According to r2SCAN on HSE06 geometries, a pair made of a P-on-Si substitution and the H interstitial in 3C-silicon carbide (F4̄3m, #216) (3C polytype, charge +1, spin 1/2, about C3v symmetry, nucleus: Si with 4 C at 1.87 to 1.92 Å, 3.15 Å from the atom with the most spin, mean of 6 alike) (remark: this charge is never the stable one; the isotropic part lacks core polarization) has an isotropic ²⁹Si hyperfine coupling a of -8.26 MHz and an axial ²⁹Si hyperfine coupling b (A∥ = a + 2b) of -1.64 MHz.
At the PBEsol on HSE06 geometries level, a pair made of Pt at a substitutional site and S at a substitutional site in diamond cubic silicon (Fd3̄m, #227) (charge +1, spin 1/2, about C1 symmetry, nucleus: Si with 1 Pt at 2.33 Å and 3 Si at 2.34 to 2.41 Å, 2.33 Å from the atom with the most spin) (remark: the isotropic part lacks core polarization) shows an isotropic ²⁹Si hyperfine coupling a of -25.3 MHz and an axial ²⁹Si hyperfine coupling b (A∥ = a + 2b) of -5.34 MHz.
At the r2SCAN on HSE06 geometries level, a pair made of a F-on-O substitution and a Ti-on-Hf substitution in zircon-type hafnium silicate (charge -1, spin 1, about Cs symmetry, nucleus: Si with 4 O at 1.60 to 1.63 Å, 3.51 Å from the atom with the most spin) (remark: the isotropic part lacks core polarization) shows an isotropic ²⁹Si hyperfine coupling a of -3.97 MHz and an axial ²⁹Si hyperfine coupling b (A∥ = a + 2b) of -0.33 MHz.